Computed values

r2SCAN+rVV10 gives the etch step *CuBr + *Br → CuBr2(g) (the Cu is an adatom, and takes Br from the terrace) on Cu(100) whose terrace holds 3.9 Br atoms per nm² (in-plane supercell area: 1.01 nm2) a Cu-Br separation at the saddle point (bond formed in the reaction) of 3.07 Å, a length of the shortest of 4 scissile Cu-Br bonds in the transition-state geometry of 2.46 Å, a length of the longest of 4 scissile Cu-Br bonds in the transition-state geometry of 3.07 Å and a lower bound on the magnitude of the transition-state imaginary frequency of 44 cm^-1.